1. am-InGaZnO₄, Ga atom (bonded to 4 O; 3.98 Å from the defect) at interstitial H (charge -1; as H on metal; nearest metals Zn at 1.7 Å, Ga at 1.7 Å, Ga at 3.1 Å, In at 3.4 Å and In at 3.4 Å): LAK on r²SCAN geometries (remark: such values missed their lab check; a learned potential made the glass; usually not the lowest form at this charge; includes a lasting rearrangement of the glass) ⁷¹Ga NMR quadrupolar coupling parameter C_Q 11.3 MHz
2. am-Ga₂O₃, Ga atom (neighbours O at 1.86, 1.93, 1.95, 1.96 and 2.00 Å; nearest metal Ga at 2.81 Å; 2.33 Å from the defect) at interstitial H (charge +1; as a hydroxyl; nearest metals Ga at 2.3 Å, Ga at 2.3 Å, Ga at 2.8 Å, Ga at 2.8 Å and Ga at 3.2 Å): HSE06 on r²SCAN geometries (remark: such values missed their lab check; a learned potential made the glass) ⁷¹Ga NMR quadrupolar coupling parameter C_Q 9.6 MHz, asymmetry parameter of the nuclear quadrupole interaction 0.52